DFT results

Cd<sub>2</sub>Zr<sub>3</sub>O<sub>8</sub> (C2/m); r²SCAN; mean distance d<sub>avg</sub> of the 6 nearest atoms from the Cd site 2.444 Å
TiSiO<sub>4</sub> (Pnc2); r2SCAN+D3(BJ)-ATM; lowest q = 0 optical phonon frequency ν<sub>opt</sub> (minus sign if imaginary) 180.7 cm⁻¹; mean clamped-ion dielectric constant 5.143; mean long-wavelength refractive index 2.268
SrPbHf<sub>2</sub>S<sub>4</sub>O<sub>2</sub> (Imm2); r²SCAN; θ<sub>D</sub> from elastic constants 299.1 K
Pb2Cd2SSe3 (R3m); r²SCAN; volume 25.3 Å³/atom
AcHgO<sub>6</sub>I (P312); PBEsol; K<sub>0</sub> 110 GPa
Ge<sub>3</sub>Si<sub>6</sub>C (Cm), +1.5% uniaxial strain along [001]; BLYP; calculated lowest direct band-gap energy E<sub>dir</sub> 0.582 eV
YScSn<sub>2</sub> (Pm); r²SCAN; DOS within ~0.4 eV of E<sub>F</sub> 0.548 states/eV per atom
MgLa2Y (P4mm); SevenNet-l3i5 (machine-learned potential); lowest q = 0 optical phonon frequency ν<sub>opt</sub> (minus sign if imaginary) 35.14 cm⁻¹
LaSc2N (R-3m); PBEsol (remark: without LO-TO splitting); highest Γ-point phonon frequency 445 cm⁻¹
MgScPtAu (F-43m), on the lattice of MgScPtCu; HSE06; lowest q = 0 optical phonon frequency ν<sub>opt</sub> (minus sign if imaginary) 80.36 cm⁻¹
ZrSc<sub>2</sub>Fe<sub>3</sub>Pt<sub>6</sub> (C2/m); r²SCAN; formation energy -0.83 eV atom⁻¹
YV2Ga2 (I4/mmm); SevenNet-0 (machine-learned potential); formation energy -0.32 eV atom⁻¹